First-principles data

When the gas-phase reaction GeHI3 + HI → GeI4 + H2 is calculated with ωB97M-V//ωB97X-D3(BJ), the H(products) − H(reactants) at 298 K is -59.2 kJ/mol, the ΔGr at 1 bar and 100 °C is -42.1 kJ/mol, the ΔGr at 1 bar and 200 °C is -37.2 kJ/mol, the ΔGr at 1 bar and 300 °C is -32.4 kJ/mol and the ΔGr at 1 bar and 400 °C is -27.6 kJ/mol.

We ran ωB97M-V//ωB97X-D3(BJ) on the gas-phase protolysis Ti(CH3O)2F2 + CH3OH → Ti(CH3O)3F + HF (remark: this method missed its lab check on transition metals' reaction enthalpies) and found that its H(products) − H(reactants) at 298 K is 39.2 kJ/mol, its ΔGr at 1 bar and 100 °C is 51.0 kJ/mol, its ΔGr at 1 bar and 200 °C is 54.4 kJ/mol, its ΔGr at 1 bar and 300 °C is 57.8 kJ/mol and its ΔGr at 1 bar and 400 °C is 61.1 kJ/mol.

When the gas-phase reaction GeH4 + (CH3)2NNH2 → GeH3NHN(CH3)2 + H2 is calculated with PBE0-D3(BJ)//ωB97X-D3(BJ), the H(products) − H(reactants) at 298 K is 13.1 kJ/mol.

We ran PBE0-D3(BJ)//ωB97X-D3(BJ) on gas-phase protolytic ligand exchange between HfI4 and (CH3)3CNH2 forming Hf((CH3)3CNH)I3 and HI (remark: the same calculation in ωB97M-V missed its lab check on transition metals' reaction enthalpies) and found that its H(products) − H(reactants) at 298 K is 46.5 kJ/mol.

When the gas-phase ligand exchange Ru(acac)3 + BH3 → RuH(acac)2 + BH2OC(CH3)(CHC(CH3)(O)) (acac: acetylacetonate) is calculated with PW6B95-D3(BJ)//ωB97X-D3(BJ) (remark: not checked against measurements), the H(products) − H(reactants) at 298 K is -87.0 kJ/mol.

We ran PW6B95-D3(BJ)//ωB97X-D3(BJ) on the metathesis reaction GaH2(CH3) + SiH4 → GaH3 + SiH3CH3 in the gas phase (remark: not checked against measurements) and found that its H(products) − H(reactants) at 298 K is -7.2 kJ/mol.

When the gas-phase oxidative addition Ru(cymene) + HBr → RuH(cymene)Br (cymene: p-cymene) is calculated with r2SCAN-D4//ωB97X-D3(BJ) (ωB97X-V for some structures) (remark: the same calculation in ωB97M-V missed its lab check on transition metals' reaction enthalpies), the H(products) − H(reactants) at 298 K is -289.3 kJ/mol.

When the metathesis reaction BHCl2 + AlH3 → BH2Cl + AlH2Cl in the gas phase is calculated with PW6B95-D3(BJ)//ωB97X-D3(BJ) (remark: not checked against measurements), the H(products) − H(reactants) at 298 K is -72.7 kJ/mol.

When the metathesis reaction TiHCl3 + SiH4 → TiH2Cl2 + SiH3Cl in the gas phase is calculated with ωB97M-V//ωB97X-D3(BJ) (remark: not checked against measurements), the H(products) − H(reactants) at 298 K is 101.2 kJ/mol, the ΔGr at 1 bar and 100 °C is 93.7 kJ/mol, the ΔGr at 1 bar and 200 °C is 91.4 kJ/mol, the ΔGr at 1 bar and 300 °C is 89.1 kJ/mol and the ΔGr at 1 bar and 400 °C is 86.6 kJ/mol.

We ran r2SCAN-D4//ωB97X-D3(BJ) on the gas-phase protolysis Mo(CH2CHCH2)4 + HCOOH → Mo(CH2CHCH2)3(HCOO) + CH3CHCH2 (remark: the same calculation in ωB97M-V missed its lab check on transition metals' reaction enthalpies) and found that its H(products) − H(reactants) at 298 K is -99.8 kJ/mol.

We ran CCSD(T)//ωB97X-D3(BJ) on the gas-phase insertion pathway from MoI4 + SiH2 to Mo(SiH2I)I3 (remark: the same calculation in ωB97M-V missed its lab check on transition metals' reaction enthalpies; the bond is only partly broken in the product) and found that its H(products) − H(reactants) at 298 K is -205.4 kJ/mol.

When the gas-phase reaction Hf(N(CH3)2)3Cp + cyclo[OSiH2OSiH2] → Hf(OSiH2OSiH2(cyclo[CHCHCHCHCH]))(N(CH3)2)3 (second reactant: a molecular model of a siloxane ring of two Si; surface modeled: silica) is calculated with ωB97M-V//ωB97X-D3(BJ) (remark: not checked against measurements), the H(products) − H(reactants) at 298 K is -70.7 kJ/mol, the ΔGr at 1 bar and 100 °C is -15.6 kJ/mol, the ΔGr at 1 bar and 200 °C is 1.3 kJ/mol, the ΔGr at 1 bar and 300 °C is 18.3 kJ/mol and the ΔGr at 1 bar and 400 °C is 35.5 kJ/mol.

We ran ωB97M-V//ωB97X-D3(BJ) on the metathesis reaction WH2Cl4 + SiH4 → WH3Cl3 + SiH3Cl in the gas phase (remark: not checked against measurements) and found that its H(products) − H(reactants) at 298 K is -55.0 kJ/mol, its ΔGr at 1 bar and 100 °C is -59.4 kJ/mol, its ΔGr at 1 bar and 200 °C is -60.7 kJ/mol, its ΔGr at 1 bar and 300 °C is -61.9 kJ/mol and its ΔGr at 1 bar and 400 °C is -63.1 kJ/mol.

We ran PBE0-D3(BJ)//ωB97X-D3(BJ) on the metathesis reaction ReF6 + BH3 → ReHF5 + BH2F in the gas phase (remark: not checked against measurements; strong spin-orbit coupling is left out) and found that its H(products) − H(reactants) at 298 K is -64.1 kJ/mol.

We ran r2SCAN-D4//ωB97X-D3(BJ) on the metathesis reaction ScH2Br + BH3 → ScH3 + BH2Br in the gas phase (remark: not checked against measurements) and found that its H(products) − H(reactants) at 298 K is 144.9 kJ/mol.

We ran r2SCAN-D4//ωB97X-D3(BJ) on the gas-phase protolysis WH(O)2Cl + H2 → WH2(O)2 + HCl (remark: the same calculation in ωB97M-V missed its lab check on transition metals' reaction enthalpies) and found that its H(products) − H(reactants) at 298 K is 152.0 kJ/mol.

We ran PW6B95-D3(BJ)//ωB97X-D3(BJ) on the gas-phase ligand exchange Ga(CH3)3 + Al(N(CH3)2)3 → Ga(N(CH3)2)(CH3)2 + Al(N(CH3)2)2(CH3) (remark: not checked against measurements) and found that its H(products) − H(reactants) at 298 K is 13.9 kJ/mol.

When the gas-phase abstraction MoO2(acac)2 + CH3 → MoO2(CH3C(O)CHC(CH2)O)(acac) + CH4 (acac: acetylacetonate) is calculated with PBE0-D3(BJ)//ωB97X-D3(BJ) (remark: the same calculation in ωB97M-V missed its lab check on transition metals' reaction enthalpies), the H(products) − H(reactants) at 298 K is -52.7 kJ/mol.

When the Nb(CH2)(CH3)2Cl2 + OH abstraction channel of the gas-phase O + Nb(CH3)3Cl2 reaction is calculated with r2SCAN-D4//ωB97X-D3(BJ) (remark: the same calculation in ωB97M-V missed its lab check on transition metals' reaction enthalpies; a species has a lower, rearranged form), the H(products) − H(reactants) at 298 K is -49.1 kJ/mol.

We ran PBE0-D3(BJ)//ωB97X-D3(BJ) on the vapor-phase oxidative addition reaction between Rh(acac)(CO) and PH3 yielding RhH(acac)(PH2)(CO) (acac: acetylacetonate) (remark: the same calculation in ωB97M-V missed its lab check on transition metals' reaction enthalpies; the bond is only partly broken in the product) and found that its H(products) − H(reactants) at 298 K is -136.4 kJ/mol.

When the gas-phase reaction Mo(CO)5 + Si(OH)(CH3)(OSiH3)2 → MoH(OSi(CH3)(OSiH3)2)(CO)5 (second reactant: a molecular model of a silanol beside a methyl; surface modeled: a low-k organosilicate) is calculated with ωB97M-V//ωB97X-D3(BJ) (remark: not checked against measurements; the path may end in a higher isomer of the product), the H(products) − H(reactants) at 298 K is -33.4 kJ/mol, the ΔGr at 1 bar and 100 °C is 38.9 kJ/mol, the ΔGr at 1 bar and 200 °C is 59.2 kJ/mol, the ΔGr at 1 bar and 300 °C is 79.4 kJ/mol and the ΔGr at 1 bar and 400 °C is 99.6 kJ/mol.